First-principles data

At the r2SCAN+rVV10, against HSE06's band edges level, the P_S defect in orthorhombic K3TaS4 (potassium tantalum sulfide) in Pnma, No. 62 shows a position of the defect's donor level below E_CBM of 3.15 eV, an E_A − E_V of 1.62 eV and a deepest defect energy level (above the VBM or below the CBM, whichever is closer) of 1.62 eV.
At the r2SCAN+rVV10, against HSE06's band edges level, the H_i defect in 2D layered perovskite Cs3Sb2I9 shows a position of the defect's donor level below E_CBM of 0.92 eV, an acceptor level of interstitial hydrogen above the valence-band maximum of 0.92 eV and a deepest defect energy level (above the VBM or below the CBM, whichever is closer) of 0.92 eV.
At the r2SCAN, against HSE06's band edges level, the Sb_Te defect in monoclinic In2Te3 (indium telluride) in Cc, No. 9 shows a position of the defect's donor level below E_CBM of 1.12 eV, a dopant's acceptor transition level relative to the VBM of 0.35 eV and a deepest defect energy level (above the VBM or below the CBM, whichever is closer) of 0.35 eV.
According to r2SCAN, against HSE06's band edges, the H_i defect in monoclinic CuScSe2 (copper scandium selenide) in C2/m, No. 12 has a position of the defect's donor level below E_CBM of 0.69 eV, an acceptor level of interstitial hydrogen above the valence-band maximum of 0.85 eV and a deepest defect energy level (above the VBM or below the CBM, whichever is closer) of 0.69 eV.
According to r2SCAN+rVV10, against HSE06's band edges, the Se_Br defect in hexagonal PbThBr6 (lead thorium bromide) in P-6, No. 174 has a position of the defect's donor level below E_CBM of 2.58 eV, a dopant's acceptor transition level relative to the VBM of 1.31 eV and a deepest defect energy level (above the VBM or below the CBM, whichever is closer) of 1.31 eV.
At the r2SCAN+rVV10, against HSE06's band edges level, the Se_Br defect in hexagonal CsMgBr3 (cesium magnesium bromide) in P6_3/mmc, No. 194 shows a position of the defect's donor level below E_CBM of 4.46 eV, an E_A − E_V of 2.23 eV and a deepest defect energy level (above the VBM or below the CBM, whichever is closer) of 2.23 eV.
At the r2SCAN+rVV10, against HSE06's band edges level, the V_F defect in tetragonal Sr2TeF2 in I4/mmm, No. 139 shows a position of the defect's donor level below E_CBM of 1.73 eV, an E_A − E_V of 2.94 eV and a deepest defect energy level (above the VBM or below the CBM, whichever is closer) of 1.44 eV.
At the r2SCAN+rVV10, against HSE06's band edges level, the P_S defect in monoclinic CsAlS2 (cesium aluminum sulfide) in C2/c, No. 15 shows a position of the defect's donor level below E_CBM of 3.88 eV, a dopant's acceptor transition level relative to the VBM of 2.02 eV and a deepest defect energy level (above the VBM or below the CBM, whichever is closer) of 2.02 eV.